Compound & System & Theory & Remark & Result \\
\hline
alpha-quartz SiO2 & interstitial gold atom (Au_i), charge 0, spin 1/2, about C1 symmetry, nucleus: O with 2 Si at 1.61 to 1.71 Å, 2.51 Å from the atom with the most spin & DFT-HSE06 & this charge is never the stable one & isotropic ¹⁷O hyperfine coupling a -86.1 MHz; axial ¹⁷O hyperfine coupling b (A∥ = a + 2b) -24.2 MHz; quadrupole coupling eQVzz/h of ¹⁷O -4.77 MHz; field-gradient asymmetry η 0.55; net spin on the atom (in its Voronoi cell) 0.148 electrons; net s spin on the atom (in its PAW sphere) 0.010 electrons \\
monoclinic HfO2 & interstitial molybdenum atom (Mo_i), charge +1, spin 1/2, about C1 symmetry, nucleus: O with 3 Hf at 2.12 to 2.21 Å and 1 Mo at 2.15 Å, 2.15 Å from the atom with the most spin & DFT-HSE06 & - & isotropic ¹⁷O hyperfine coupling a -0.16 MHz; axial ¹⁷O hyperfine coupling b (A∥ = a + 2b) -3.32 MHz; quadrupole coupling eQVzz/h of ¹⁷O -2.42 MHz; field-gradient asymmetry η 0.58; net spin on the atom (in its Voronoi cell) 0.024 electrons; net p spin on the atom (in its PAW sphere) 0.006 electrons \\